Calculated properties

Formula & Space group & Functional & Result \\
\hline
SrCu4Sn2 & I4/mcm & r2SCAN & mean imaginary part of the interband dielectric function from 800 to 2500 nm 19 \\
K3La2NdO6 & C2/m & r²SCAN shifted to the HSE06 gap & refractive index n for 589 nm light polarised normal to (001) 1.80; n (E ∥ a, λ = 589 nm) 1.90; refractive index n_b at 589 nm 1.90 \\